With r²SCAN on HSE06 geometries, we obtain for the C–La complex (C_{O}–La_{Al}) in corundum (Al₂O₃) (charge +1, spin 1/2, about C1 symmetry, nucleus: O with 3 Al at 1.82 to 2.14 Å, 2.35 Å from the atom with the most spin) (remark: this charge is never the stable one; in a test radical the isotropic part was over 25% off the all-electron value) an isotropic ¹⁷O hyperfine coupling a of -92.7 MHz and an axial ¹⁷O hyperfine coupling b (A∥ = a + 2b) of -21.2 MHz.
Calculations on the Al–La complex (Al_{Zr}–La_{Hf}) in HfZrO₄ (space group Pc, No. 7) (polar orthorhombic phase, Hf and Zr in alternate (001) planes, charge -1, spin 1/2, about C1 symmetry, nucleus: O with 2 Hf at 2.04 to 2.14 Å and 1 Zr at 2.16 Å, 4.6 Å from the atom with the most spin) with HSE06 (remark: this charge is never the stable one) yield an isotropic ¹⁷O hyperfine coupling a of -4.67 MHz, an axial ¹⁷O hyperfine coupling b (A∥ = a + 2b) of -4.70 MHz, a quadrupole coupling eQVzz/h of ¹⁷O of 1.61 MHz, a field-gradient asymmetry η of 0.58, a net spin on the atom (in its Voronoi cell) of 0.026 electrons and a net s spin on the atom (in its PAW sphere) of 0.001 electrons.
Calculations on Sr on Ga's site in β-Ga2O3 (space group C2/m) (charge +2, spin 3/2, on the Ga site with 6 O at a mean 2.00 Å, about Cs symmetry, nucleus: O with 3 Ga at 1.87 to 2.09 Å, 2.33 Å from the atom with the most spin, mean of 2 alike) with HSE06 (remark: a lower, rearranged state exists; a state with opposed spins is lower; the ground state is unsure) yield an isotropic ¹⁷O hyperfine coupling a of -25.6 MHz, an axial ¹⁷O hyperfine coupling b (A∥ = a + 2b) of -20.4 MHz, a quadrupole coupling eQVzz/h of ¹⁷O of -3.88 MHz, a field-gradient asymmetry η of 0.89, a net spin on the atom (in its Voronoi cell) of 0.375 electrons and a net s spin on the atom (in its PAW sphere) of 0.012 electrons.
Calculations on the Lu–Sn complex (Lu_{Hf}–Sn_{Hf}) in monoclinic HfO₂ (space group P2₁/c, No. 14) (charge +1, spin 1, about C1 symmetry, nucleus: O with 3 Hf at 2.03 to 2.16 Å, 2.79 Å from the atom with the most spin) with DD-PBE0 on HSE06 geometries yield an isotropic ¹⁷O hyperfine coupling a of -3.53 MHz, an axial ¹⁷O hyperfine coupling b (A∥ = a + 2b) of -4.51 MHz, a quadrupole coupling eQVzz/h of ¹⁷O of -1.23 MHz and a net spin on the atom (in its Voronoi cell) of 0.051 electrons.
With HSE06, we obtain for the Hf–H complex (Hf_{Ge}–Hᵢ) in α-quartz GeO₂ (space group P3₁21, No. 152) (charge 0, spin 1/2, about C1 symmetry, nucleus: O with 1 Ge at 1.72 Å and 1 Hf at 1.93 Å, 3.38 Å from the atom with the most spin) (remark: this charge is never the stable one) an isotropic ¹⁷O hyperfine coupling a of -20.3 MHz, an axial ¹⁷O hyperfine coupling b (A∥ = a + 2b) of -1.26 MHz, a quadrupole coupling eQVzz/h of ¹⁷O of -5.54 MHz, a field-gradient asymmetry η of 0.14, a net spin on the atom (in its Voronoi cell) of 0.025 electrons and a net s spin on the atom (in its PAW sphere) of 0.002 electrons.
With DD-PBE0 on HSE06 geometries, we obtain for the Al–N complex (Al_{Zr}–N_{O}) in monoclinic ZrO₂ (charge -1, spin 1/2, on the O site with 3 Zr at a mean 2.09 Å, about C1 symmetry, nucleus: O with 1 Al at 1.86 Å and 2 Zr at 2.02 to 2.14 Å, 2.76 Å from the atom with the most spin) (remark: this charge is never the stable one) an isotropic ¹⁷O hyperfine coupling a of -5.68 MHz, an axial ¹⁷O hyperfine coupling b (A∥ = a + 2b) of -2.68 MHz, a quadrupole coupling eQVzz/h of ¹⁷O of -0.92 MHz and a net spin on the atom (in its Voronoi cell) of 0.015 electrons.
With DD-PBE0 on HSE06 geometries, we obtain for Al on Si's site next to Hf on Si's site in alpha-quartz SiO2 (space group P3221) (charge 0, spin 1/2, about C1 symmetry, nucleus: O with 1 Al at 1.79 Å and 1 Hf at 2.01 Å, with the most spin) (remark: HSE06, which gave the structure, may spread the hole too far) an isotropic ¹⁷O hyperfine coupling a of -58.2 MHz, an axial ¹⁷O hyperfine coupling b (A∥ = a + 2b) of -118 MHz, a quadrupole coupling eQVzz/h of ¹⁷O of -14.2 MHz and a net spin on the atom (in its Voronoi cell) of 0.794 electrons.
With DD-PBE0 on HSE06 geometries, we obtain for Mn replacing Ti in antiferrodistortive SrTiO₃ (charge -1, spin 2, about C1 symmetry, nucleus: O with 1 Mn at 1.92 Å, 1 Ti at 1.96 Å and 4 Sr at 2.70 to 2.79 Å, 1.92 Å from the atom with the most spin) (remark: some of the distortion may be the host's own) an isotropic ¹⁷O hyperfine coupling a of -0.11 MHz, an axial ¹⁷O hyperfine coupling b (A∥ = a + 2b) of 1.64 MHz, a quadrupole coupling eQVzz/h of ¹⁷O of -3.22 MHz and a net spin on the atom (in its Voronoi cell) of 0.025 electrons.
Calculations on the F–vacancy complex (F_{O}–Va_{Hf}) in hafnon (HfSiO₄) (charge 0, spin 1/2, about C1 symmetry, nucleus: O with 1 Si at 1.61 Å and 2 Hf at 2.13 to 2.27 Å, 2.73 Å from the atom with the most spin) with PBEsol on HSE06 geometries (remark: this charge is never the stable one) yield an isotropic ¹⁷O hyperfine coupling a of -0.27 MHz, an axial ¹⁷O hyperfine coupling b (A∥ = a + 2b) of -5.71 MHz and a net spin on the atom (in its Voronoi cell) of 0.034 electrons.
With HSE06, we obtain for the Zr–vacancy complex (Zr_{La}–Va_{O}) in A-type La₂O₃ (charge -2, spin 3/2, on the O site with 4 La at a mean 2.39 Å, about C3v symmetry, nucleus: O with 5 La at 2.44 to 2.80 Å, 5.24 Å from the atom with the most spin, mean of 3 alike) an isotropic ¹⁷O hyperfine coupling a of 0.99 MHz, an axial ¹⁷O hyperfine coupling b (A∥ = a + 2b) of 0.15 MHz, a quadrupole coupling eQVzz/h of ¹⁷O of 0.89 MHz, a field-gradient asymmetry η of 0.22, a net spin on the atom (in its Voronoi cell) of -0.004 electrons and a net p spin on the atom (in its PAW sphere) of -0.003 electrons.
With PBEsol on HSE06 geometries, we obtain for Cr replacing Zn in ZnO (charge +1, spin 3/2, about Cs symmetry, nucleus: O with 1 Cr at 1.91 Å and 3 Zn at 1.99 to 2.04 Å, 1.91 Å from the atom with the most spin, mean of 2 alike) an isotropic ¹⁷O hyperfine coupling a of -9.69 MHz, an axial ¹⁷O hyperfine coupling b (A∥ = a + 2b) of -1.51 MHz, a quadrupole coupling eQVzz/h of ¹⁷O of 0.55 MHz and a net spin on the atom (in its Voronoi cell) of 0.046 electrons.
Calculations on the Ge–N complex (Ge_{Y}–N_{O}) in cubic Y₂O₃ (space group Ia-3, No. 206) (charge -1, spin 1/2, on the Y site with 6 O at a mean 2.28 Å, about C1 symmetry, nucleus: O with 1 Ge at 1.91 Å and 3 Y at 2.32 to 2.40 Å, 1.91 Å from the atom with the most spin) with HSE06 (remark: this charge is never the stable one) yield an isotropic ¹⁷O hyperfine coupling a of -59.3 MHz, an axial ¹⁷O hyperfine coupling b (A∥ = a + 2b) of -12.5 MHz, a quadrupole coupling eQVzz/h of ¹⁷O of -4.13 MHz, a field-gradient asymmetry η of 0.38, a net spin on the atom (in its Voronoi cell) of 0.078 electrons and a net s spin on the atom (in its PAW sphere) of 0.007 electrons.